hexagonal SrNi5 (No. 191), wavelength: 633, thickness: 10; DFT-r2SCAN; CIE 1976 a,b chroma: 7; α_sol (flat surface): 37 %; visible light transmission (VLT) at 10 nm film thickness: 26 %; spectral width of the hyperbolic region: 0.00 eV; difference in reflectivity between polarization directions at a wavelength of 633 nm: 4 points